Calculations on NbKO<sub>3</sub> in No. 99 with GW (G0W0@LDA) yield a theoretical smallest direct gap of 3.802 eV.